crystal	system	functional	remark	carrier fraction in layer 3 (counted from the bottom) at 1×10¹³ cm⁻² electron doping	carrier fraction in layer 4 (counted from the bottom) at 1×10¹³ cm⁻² electron doping	carrier fraction in layer 1 (counted from the bottom) at 3×10¹³ cm⁻² electron doping	carrier fraction in layer 2 (counted from the bottom) at 3×10¹³ cm⁻² electron doping	carrier fraction in layer 3 (counted from the bottom) at 3×10¹³ cm⁻² electron doping	carrier fraction in layer 4 (counted from the bottom) at 3×10¹³ cm⁻² electron doping
a 4-layer stack of H-MoTe2 in AbA BcB AbA BcB stacking	sites lettered from the bottom, anions in capitals, doped by two symmetric gates, carriers at 300 K, atoms held fixed	rev-vdW-DF2	not checked against measurements	0.38	0.15	0.24	0.25	0.32	0.18
4-layer stack of InSe in AbbA BccB AbbA BccB stacking	sites lettered from the bottom, anions in capitals, doped by two symmetric gates, carriers at 300 K, atoms held fixed	rev-vdW-DF2 with spin-orbit coupling	not checked against measurements	0.26	0.23	0.25	0.25	0.24	0.26
4L-WS2 with an AbA–BcB–CaC–AbA stacking sequence	sites lettered from the bottom, anions in capitals, doped by two symmetric gates, carriers at 300 K, atoms held fixed	rev-vdW-DF2 with spin-orbit coupling	not checked against measurements	0.22	0.08	0.34	0.28	0.22	0.16
4-monolayer-thick MoSe2 film stacked AbA/BcB/AbA/BcB from bottom to top	sites lettered from the bottom, anions in capitals, doped by two symmetric gates, carriers at 300 K, atoms held fixed	DFT-LDA	not checked against measurements	0.38	0.15	0.22	0.27	0.34	0.17